| Formula | Symmetry | System | Functional | Ir isomer shift δ (vs. Ir metal) [mm/s] |
|---|---|---|---|---|
| Ti6IrPd intermetallic | I4/mmm | 193Ir Mössbauer effect | r²SCAN | 2.07 |
| Mg4IrAu2 intermetallic | R-3m | 193Ir Mössbauer effect | r²SCAN | -0.20 |
| BaIrTeO6 | P312 | 193Ir Mössbauer effect | r²SCAN | -0.98 |
| IrAsP | P2_1/c | 193Ir Mössbauer effect | r²SCAN | 0.13 |
| Pr5Ir4Sn10 | P4/mbm | 193Ir Mössbauer spectrum | r²SCAN | -0.60 |
| Ca3Ir3Si8 (calcium iridium silicide) | F-43m | 193Ir Mössbauer effect | r²SCAN | 0.35 |
| NiIr2Se5 (nickel iridium selenide) | Cmcm | 193Ir Mössbauer effect | r2SCAN+rVV10 | -0.61 |
| BiSnIrO6 | P-31c | 193Ir Mössbauer spectrum | r²SCAN | -0.18 |
| La8CoRhIr2 intermetallic | P2/m | 193Ir Mössbauer effect | r²SCAN | 3.74 |
| KIrP (potassium iridium phosphide) | P4/nmm | 193Ir Mössbauer effect | r2SCAN+rVV10 | -0.40 |
| double perovskite Sr2CuIrO6 | - | 193Ir Mössbauer effect | r²SCAN | 0.80 |
| SrIr2Ga3 intermetallic | Cmcm | 193Ir Mössbauer effect | r²SCAN | -0.34 |
| Rh2IrIn4 intermetallic | R-3m | 193Ir Mössbauer effect | r²SCAN | -1.74 |
| CaTiTaIr2 intermetallic | I-4m2 | 193Ir Mössbauer effect | r²SCAN | 2.91 |
| YbIrGe (ytterbium iridium germanide) | Pnma | 193Ir Mössbauer effect | r²SCAN | 0.09 |
| ScInIrO6 (scandium indium iridium oxide) | P-31c | 193Ir Mössbauer effect | r²SCAN | 0.75 |
| Zr3Rh2IrAl3 | P-62m | 193Ir Mössbauer spectrum | r²SCAN | 1.51 |
| La6Ni2Ir intermetallic | P2_1/c | 193Ir Mössbauer effect | r²SCAN | 3.92 |
| CaY2Ir2 intermetallic | P4/mbm | 193Ir Mössbauer effect | r²SCAN | 2.04 |
| Y2IrAg intermetallic | P4/mmm | 193Ir Mössbauer effect | r²SCAN | 1.73 |
| RuIr intermetallic | P-6m2 | 193Ir Mössbauer effect | r²SCAN | 0.55 |
| Y3Ir2PtZn3 intermetallic | P-62m | 193Ir Mössbauer effect | r²SCAN | 2.04 |
| La2ZrIrP2O2 | P-4m2 | 193Ir Mössbauer effect | r²SCAN | -0.62 |
| Ir2Ge3 (iridium germanide) | R-3c | 193Ir Mössbauer effect | r²SCAN | 0.56 |